Calculated properties

crystal & space group & method & result \\
\hline
MgNi₄O₆ (magnesium nickel oxide) & #63 & r2SCAN+DMFT at 600 K with no U on the anions, paramagnetic, from the conductivity under 0.5 eV & plasma energy ħω_p from σ1(ω) below 0.5 eV in dynamical mean-field theory 2.43 eV \\
MgBeSe₂ (magnesium beryllium selenide) & #33 & r2SCAN & volume 21.4 Å^3/atom \\
BN₂Ti₄ & #63 & r2SCAN & room-temperature resistivity 39.3 μΩ-cm \\
Ca-Ni-Al compound CaNi₂Al & #51 & r2SCAN & E_f -0.29 eV per atom \\